Computed values

1. BaB₆O [P4/mmm]: r2SCAN elastic shear modulus 70.7 GPa, Young's modulus 182 GPa
2. PbMgCd₄O₂(OH)₆F₄ [Pm]: r2SCAN+rVV10 K0 98 GPa
3. Sc₃Si₄Bi₃ [P2/m]: r2SCAN+rVV10 mass per unit volume 6.36 g/cc, ΔE vs. competing phases 65 meV/atom
4. Ru3B4 [P63/mmc]: r2SCAN elastic shear modulus 188 GPa, Young's modulus 471 GPa